When RbMgAuTe2 (I-4m2) is calculated with DFT (PBEsol), the calculated lowest direct bandgap is 0.853 eV.
We ran PBEsol+DMFT on Ti3VC2P2 (P3m1) and found that its largest paramagnetic-state d-shell local moment at long times is 0.199 μB, its maximum instantaneous local moment of a d shell is 1.787 μB and its quasiparticle mass enhancement factor m*/mb is 1.141.